PtGe2Si21O48 in C2, #5 was studied in DFT (r2SCAN) (remark: the magnetic order is undecided), where its net magnetization equals 0.03 Bohr magnetons per atom. Within DFT (r2SCAN), Zr2TaC2 in C2/m is found to have a net magnetization of 0.00 Bohr magnetons per atom. Within DFT (r2SCAN), Ca3Si4 in Immm, #71 is found to have a net magnetization of 0.00 Bohr magnetons per atom. InSc2S in R-3m, #166 was studied in DFT (r2SCAN), where its net magnetization equals 0.00 Bohr magnetons per atom. Within HSEsol, Bi16Al31MoSb16 in P1, #1 (remark: the magnetic order is undecided) is found to have a net magnetization of 0.05 Bohr magnetons per atom. Within DFT (r2SCAN), Zr2Hf3Ge3 in P6_3/mcm, #193 is found to have a net magnetization of 0.00 Bohr magnetons per atom. Within DFT (r2SCAN), TlBSe3 in Cc, #9 is found to have a net magnetization of 0.00 Bohr magnetons per atom. ordered Hf0.75Ti0.25V2 in Cm, #8 was studied in DFT (r2SCAN) (remark: the magnetic order is undecided), where its net magnetization equals 0.34 Bohr magnetons per atom. Within DFT (r2SCAN), ZnIr2W in Pmmm, #47 is found to have a net magnetization of 0.00 Bohr magnetons per atom. Sr8Bi5Br in I-4 was studied in r2SCAN+rVV10, where its net magnetization equals 0.00 Bohr magnetons per atom. MgRhSi in Pnma was studied in r2SCAN+rVV10, where its net magnetization equals 0.00 Bohr magnetons per atom. Within DFT (r2SCAN), spinel Sc2ZnSe4 is found to have a net magnetization of 0.00 Bohr magnetons per atom. Ni6Ca2P3 in P-62m, #189 was studied in DFT (r2SCAN), where its net magnetization equals 0.00 Bohr magnetons per atom. Within DFT (r2SCAN), Al5Sr3 in P6_3/mmc, #194 is found to have a net magnetization of 0.00 Bohr magnetons per atom. Within hybrid DFT (HSE06), ordered PbZr0.75Ti0.25O3 in Pm, #6 is found to have a net magnetization of 0.00 Bohr magnetons per atom. Within DFT (r2SCAN), MnMo2B2 in P4/mbm, #127 is found to have a net magnetization of 0.00 Bohr magnetons per atom.